Simulation summary

MgNpO8Pb2 in Cmmm, no. 65
functional: DFT-r2SCAN
effective electron mass in the c direction: 1.2 m0
electron mass parallel to the a-axis: 2.3 m0
m_e* along b: 2.7 m0

C20H26N4O6 in P-1, no. 2
functional: r²SCAN+rVV10
electron effective mass at 5° from the b axis: 1.1 m0
electron effective mass m_e* at 6° from a: 10 m0

Ag2F6SrZn in P21/c, no. 14
functional: DFT-r2SCAN
m_e* along b: 0.48 m0
electron effective mass m_e* at 16° from a: 0.49 m0
electron effective mass at 16° from c*: 0.52 m0

MnO12S3Ti in R3c, no. 161
functional: r²SCAN+U
m_e* (∥ ab): 6.7 m0
effective electron mass in the c direction: 5.5 m0

OSnSrTe in Pbcm, no. 57
functional: r²SCAN+rVV10
effective electron mass in the c direction: 0.27 m0
m_e* along b: 0.81 m0
electron mass parallel to the a-axis: 1.0 m0

DyHo3Rb4Se8 in R-3m, no. 166
functional: r²SCAN+rVV10
m_e* (∥ ab): 0.46 m0
effective electron mass in the c direction: 0.68 m0

BiHgI in C2/m, no. 12
functional: r²SCAN+rVV10
m_e* (⊥ ab): 0.072 m0
m_e* along b: 0.11 m0
electron mass parallel to the a-axis: 0.50 m0

AgBr7Cs2 in I4/mmm, no. 139
functional: r²SCAN+rVV10
m_e* (∥ ab): 0.14 m0
effective electron mass in the c direction: 7.7 m0